Simulation summary

the interface between YRh$_{2}$ and ZnO(10$\bar{1}$0) was studied in r²SCAN, where its γ$_{int}$ equals -1.79 J/m². Within r²SCAN, the interface between Eu and ZnO(0001) is found to have a γ$_{int}$ of -5.08 J/m². GdSi on ZnTe(001) was studied in r²SCAN, where its γ$_{int}$ equals -0.40 J/m². the interface between Co$_{2}$Si and AlGaAs$_{2}$(001) was studied in r²SCAN, where its γ$_{int}$ equals 1.62 J/m². the interface between ScGa$_{3}$ and β-Ga$_{2}$O$_{3}$(100) was studied in r²SCAN, where its γ$_{int}$ equals -2.23 J/m². Within r²SCAN, ZrNi3 on AlGaN2(10-10) is found to have a γ$_{int}$ of 0.71 J/m². Within r²SCAN, the interface between YRh$_{5}$ and ZnO(0001) is found to have a γ$_{int}$ of -0.13 J/m². Within r²SCAN, Ni2B on In2AsP(001) is found to have a γ$_{int}$ of 0.99 J/m².